Calculated properties

| Formula | Symmetry | Theory | Remark | Average electronic part of the relative permittivity | n$_{avg}$ (long-wavelength limit, mean over directions) |
|---|---|---|---|---|---|
| trigonal Mg$_3$Cd$_2$ZnTe$_6$ | P3m1 | PBEsol | doubtful | 7.115 | 2.667 |